First-principles data

ScRhNi2 intermetallic (P4/mmm, No. 123)
functional: PBEsol+SOC
N(E) within ~0.2 eV of E_F: 1.096 states/eV per atom
max. atomic spin moment m_s: 0.342 μ_B
largest magnitude of the atomic orbital moment μ_L: 0.027 μ_B

Cs2SrCaI2Br4 (I4/mmm, No. 139), constrained to the Cs2SrMnI2Br4 lattice
functional: PBEsol
calculated electronic band gap: 4.23 eV